N(CH3)3 adsorbed on Al/Cu-terminated θ-CuAl2(101) by detailed balance with unit sticking on r2SCAN+rVV10//rev-vdW-DF2 (remark: the same calculation in rev-vdW-DF2 missed its lab check on binding energies) => log10 of the thermal desorption rate constant k_des in s⁻¹ at 200 °C 4.3, log10 of the thermal desorption rate constant k_des in s⁻¹ at 300 °C 6.3, log10 of the thermal desorption rate constant k_des in s⁻¹ at 400 °C 7.8
AlH2(CH3) adsorbed on Al/Cu-terminated η2-CuAl(001) (axes b < c < a) by detailed balance with unit sticking on RPBE//rev-vdW-DF2 (remark: the same calculation in rev-vdW-DF2 missed its lab check on binding energies) => log10 of the thermal desorption rate constant k_des in s⁻¹ at 200 °C 0.0, log10 of the thermal desorption rate constant k_des in s⁻¹ at 300 °C 3.0, log10 of the thermal desorption rate constant k_des in s⁻¹ at 400 °C 5.1
surface-bound N2 on aluminum-terminated NiAl(100) by detailed balance with unit sticking on optB88-vdW//rev-vdW-DF2 (remark: the same calculation in rev-vdW-DF2 missed its lab check on binding energies) => log10 of the thermal desorption rate constant k_des in s⁻¹ at 200 °C 5.5, log10 of the thermal desorption rate constant k_des in s⁻¹ at 300 °C 7.4, log10 of the thermal desorption rate constant k_des in s⁻¹ at 400 °C 8.7
EtCpH adsorbed on the Rh(100) surface, EtCpH: 1-ethylcyclopentadiene by detailed balance with unit sticking on optB88-vdW//rev-vdW-DF2 (remark: the same calculation in rev-vdW-DF2 missed its lab check on binding energies) => log10 of the thermal desorption rate constant k_des in s⁻¹ at 200 °C -9.1, log10 of the thermal desorption rate constant k_des in s⁻¹ at 300 °C -4.2, log10 of the thermal desorption rate constant k_des in s⁻¹ at 400 °C -0.9